DFT results

| formula | symmetry | system | theory | remark | result |
|---|---|---|---|---|---|
| C16 Zr2Ni | I4/mcm | - | r2SCAN meta-GGA | - | mean density of states in a window of roughly ±0.2 eV centred on EF 0.942 states/eV per atom |
| WNbS4 | No. 187 | niobium-site bismuth (Bi_Nb), 1/4 substitution | DFT-LDA | - | mean density of states in a window of roughly ±0.4 eV centred on EF 0.244 states/eV per atom |
| Ga2Al3P5 | Cm | Sn substituting for Ga, 1 in 6 | GGA-PBEsol | - | a-axis length 6.749 Å; unit cell dimension b 19.32 Å; c 3.884 Å; mean distance between the dopant and its 4 nearest neighbours 2.520 Å; volume change per atom 1.235 % |
| VPbSe3 | No. 194 | - | PW91 | - | mean density of states in a window of roughly ±0.4 eV centred on EF 0.746 states/eV per atom |
| BiSb5Te9 | No. 1 | neutral tellurium vacancy (V_Te) (site 4 of 9), 30-atom host supercell, chemical potentials taken from the elemental phases | MACE-MPA-0+D3(BJ) (machine-learned potential) | - | formation energy E_f 1.45 eV |
| ScBaGeSi(010) surface | No. 38 | film thickness 6.4 Å | GGA-PBE | - | average nearest-neighbour interatomic distance 2.737 Å; vertical distance between the film's topmost and bottommost nuclei 5.226 Å; minimum atomic pair distance r_min 2.413 Å |
| AlGaIn2N4 | No. 6 | - | GFN1-xTB (tight binding) | - | enthalpy of mixing ΔH_mix from the Pm end members Ga3AlN4 and In3AlN4 -60.09 meV atom⁻¹ |
| NiO | Fm-3m | (001) surface, 8.4 Å film | vdW-DF-cx | not the ground state | mean density of states in a window of roughly ±0.2 eV centred on EF 0.814 states/eV per atom; degree of spin polarisation around EF -10.51 %; largest atomic spin magnetic moment 1.323 μ_B |
| ZnCd2MgSe4 | No. 82 | neutral cadmium vacancy (V_Cd) (site 2 of 2), 32-atom simulation cell | GGA-PBE | - | avg. 1NN radial relaxation around the defect (+ outward, − inward) -0.033 Å; displacement d_max of the most displaced host atom 0.079 Å |
| NbS2 (niobium disulfide) | No. 194 | ultrathin sheet, 3-layer | DFT-LDA | - | mean density of states in a window of roughly ±0.2 eV centred on EF 0.835 states/eV per atom |
| BiCuSCl2 | No. 63 | neutral interstitial sulfur (S_i), 30-atom host supercell, chemical potentials taken from the elemental phases | r2SCAN+rVV10 | doubtful: it includes the strain energy of another functional's geometry | formation energy E_f 1.17 eV |
| NiW(110) surface | No. 123 | film thickness 11.3 Å | GGA-PBEsol | - | vacuum work function 4.47 eV |